| formula | symmetry | system | functional | remark | result |
|---|---|---|---|---|---|
| tetragonal MnCd3Se4 | P-42m | - | PBEsol | - | G_VRH 14.86 GPa; Young's modulus (Voigt–Reuss–Hill average) 40.76 GPa; second-order elastic constant C11 64.64 GPa; second-order elastic constant C12 47.17 GPa; second-order elastic constant C13 47.01 GPa; second-order elastic constant C33 64.25 GPa |
| triclinic ordered CuIn0.5Al0.5SSe | P1 | - | r²SCAN+SOC | doubtful: it includes the strain energy of another functional's geometry | formation energy per atom -0.73 eV per atom |
| tetragonal V3Pd2 | I4/mmm | - | r2SCAN | - | density of electronic states g(E) within roughly 0.2 eV on either side of the Fermi level 0.867 states/eV per atom; free-carrier plasma energy averaged over all directions 4.546 eV; intraband plasma frequency ωp (E ∥ ab) 5.082 eV; unscreened plasma frequency along c 3.217 eV; direction-averaged ρλ 9.969 10⁻¹⁶ Ω m²; resistivity–mean free path product in the basal plane 7.940 10⁻¹⁶ Ω m² |
| tetragonal Sn3Ge2C | I-4m2 | uniaxial [001] strain of +2% | HSE06 | without LO-TO splitting | maximum zone-center phonon frequency (no LO-TO splitting) 469 cm⁻¹ |
| tetragonal ScV3Ru4 | P4/mmm | - | MACE-MPA-0 (machine-learned potential) | without LO-TO splitting | maximum zone-center phonon frequency (no LO-TO splitting) 334 cm⁻¹ |
| RbSc2Cl7 | Cmmm | +3% biaxial strain in the (001) plane | r²SCAN+D3(BJ) | - | strain-induced change in total energy 14.12 meV per atom; average in-plane stress (tensile positive) 2.705 GPa |
| orthorhombic CuCOBr | Pmn2_1 | - | HSE06+D3 | - | lattice parameter a 3.906 Å; cell parameter along the b axis 8.330 Å; unit-cell edge length c 5.199 Å; density ρ 3.366 g/cm3; average nearest-neighbor distance ⟨dNN⟩ 1.647 Å |
| tetragonal AgGa2AsS2 | I-4m2 | P = 1 GPa | HSE06 | - | lowest zone-center optical phonon frequency (negative if imaginary) 47.07 cm⁻¹ |